Computed values

Compound  Symmetry  Functional  Remark  Energy relative to the composition-weighted average of CaMg2Zn3 and CaIn2Zn3 in their P4/mmm forms [meV/atom]
Ca2MgIn3Zn6  I4mm, No. 107  PBEsol  doubtful: the cell and its end members may not have kept one structure  0.382